DFT results

amorphous In-Ga-Zn-O (In:Ga:Zn = 3:1:1), O atom (bonded to 4 In; 3.22 Å from the defect) at an O vacancy holding two H (charge +2; as one H on metal and a hydroxyl; the missing O was bonded to 1 In and 2 Ga; nearest metals Ga at 1.9 Å, Ga at 2.2 Å, In at 2.8 Å, In at 3.4 Å and In at 3.5 Å)
functional: HSE06 on r2SCAN geometries
remark: such values missed their lab check; a learned potential made the glass
quadrupole coupling C_Q of ¹⁷O: 1.85 MHz

amorphous In-Ga-Zn oxide (In:Ga:Zn = 1:3:2), O atom (bonded to 2 Ga and 1 Zn at 1.82 to 2.04 Å), defect-free, quenched sample 8
functional: r2SCAN with semicore states
remark: such values missed their lab check; a learned potential made the glass
quadrupole coupling C_Q of ¹⁷O: 5.63 MHz